{"formula": "HfSiO4", "sg": "I41/amd", "case": "P on Si's site next to P on Si's site, in its lowest form at each charge", "xc": "hybrid DFT (HSE06)", "remark": "the pair may not be bound; not checked against measurements", "defect relaxation volume in charge state -2 at E_F = E_VBM [Å^3]": 9.0, "defect relaxation volume in charge state -2 at E_F = E_CBM [Å^3]": 1.1, "linear strain dependence of the formation energy under in-plane biaxial tension on (001), defect charge -2, Fermi level pinned at the valence band edge [meV/%]": -148, "strain derivative of the defect formation energy for uniaxial stress along [100] (tensile strain positive), charge state -2, E_F at the VBM, minimum over defect orientations [meV/%]": -77, "strain coefficient of the formation energy (tension positive) for uniaxial loading along [100] with free lateral relaxation, most positive over orientations, charge -2, Fermi level at E_V [meV/%]": -63}
{"formula": "wurtzite GaN", "sg": "P63mc", "case": "Fe on Ga's site next to interstitial H, in its lowest form at each charge", "xc": "hybrid DFT (HSE06)", "remark": "not checked against measurements", "lowest eigenvalue of the elastic dipole tensor in charge state 0 (positive for lattice expansion) [eV]": 7.5, "second-largest principal component of the elastic dipole tensor for charge state 0 (positive if the defect expands the lattice) [eV]": 8.1, "largest principal value of the elastic dipole tensor in charge state 0 (positive for lattice expansion) [eV]": 13.0}
{"formula": "amorphous Ga-Zn-O with Ga:Zn = 1:2", "case": "O atom (bonded to 2 Ga and 1 Zn; 3.08 Å from the defect) at an O vacancy (charge 0; the missing O was bonded to 1 Ga and 2 Zn; nearest metals Ga at 1.5 Å, Zn at 1.5 Å, Zn at 2.1 Å, Ga at 3.2 Å and Zn at 3.4 Å)", "xc": "DFT (r2SCAN)", "remark": "not checked against measurements; a learned potential made the glass; with the core hole its sign may differ", "initial-state O 1s core-level shift (CLS) from the mean O binding energy in the defect-free film [eV]": 0.38, "initial-state O 1s core-level shift (CLS) from the same atom's binding energy in the pristine structure [eV]": 0.09}
{"formula": "Si-site-doped SiGe (F-43m) with 7.3×10²⁰ Be atoms per cm³ (3.12% of that sublattice)", "case": "long-range-ordered alloy, regularly spaced neutral dopants, constrained to the pristine r2SCAN cell, no SO coupling", "xc": "TASK on r2SCAN geometries", "remark": "not checked against measurements", "doping-induced valence band edge shift (aligned at the host cores) [eV]": 0.196, "valence-band-edge spectral weight after doping [%]": 95, "projection of the VBM state onto Be [%]": 2.5, "doping-induced conduction band edge shift (aligned at the host cores) [eV]": 0.102, "unfolded spectral weight of the conduction band minimum [%]": 99, "Be contribution to the conduction band minimum [%]": 0.3}
{"formula": "Mo(111) surface under thermal ALD of Mo with Mo(C6H6)2, O2 and H2 supplied in turn", "case": "doses: 10 Pa for 2 s then 100 Pa for 10 s then 100 Pa for 10 s, with 5 s purges", "xc": "a mean-field microkinetic model on optB88-vdW//rev-vdW-DF2 (worse than guessing on published processes)", "remark": "this model missed its lab check; the model has no sink for the precursor's carbon, so any that stays limits growth; saturation is unsure, as dense layers rebuild the surface; self-limited growth, with solid MoO2 favoured", "net Mo GPC at 300 °C [atoms/nm²]": 1.6}
{"formula": "B atom occupying an Ni site in amorphous Ni55W45", "case": "mean across local environments, one per site", "xc": "DFT (r2SCAN)", "remark": "not checked against measurements; a learned potential made the glass; some hops differ from the host atom's; only 2 sites gave a value; sites were chosen for an easy hop of the host's atom", "binding energy to a neighboring Ni vacancy (positive = attractive) [eV]": 0.15}
{"formula": "GeSe2 with an amorphous structure", "case": "one N2 molecule, static, min.-energy site, 1 cell, d(center–nearest atom) = 3.3 Å in pristine glass, min. contact d(N···Se) = 3.42 Å", "xc": "r2SCAN+rVV10", "remark": "a learned potential made the glass", "ω_harm of the guest (highest mode, fixed host) [cm^-1]": 2480, "2nd highest harmonic frequency from the guest-only partial Hessian [cm^-1]": 130, "harmonic vibrational frequency of the guest's 3rd highest mode with the glass atoms frozen [cm^-1]": 110, "4th highest guest harmonic frequency in the frozen-host approximation [cm^-1]": 90, "5th highest guest harmonic frequency in the frozen-host approximation [cm^-1]": 60, "6th highest guest harmonic frequency in the frozen-host approximation [cm^-1]": 60}
{"formula": "cleavage of SiH2(NH2)-H at its Si-H bond by the HF2⁻ anion in water, a cluster model of hydrogen-rich nitride or polysilazane", "case": "3 additional explicit H₂O, etchant at 1 mol L⁻¹, associative reaction path", "xc": "PBE0-D3(BJ)/SMD//B3LYP-D4", "remark": "this method missed its lab check; the change with temperature is unreliable; probably overstates the barrier, as another protonated group would leave first", "log10 of the per-bond transition state theory rate in s⁻¹ at 80 °C in 1 M etchant": 3.2}